1. C18H10O2 (P21/c): r²SCAN+D3(BJ) formation energy per atom -0.12 eV per atom
2. La5Ga4 (C2/m): hybrid DFT (HSE06) (remark: doubtful: it includes the strain energy of another functional's geometry) formation energy per atom -0.61 eV per atom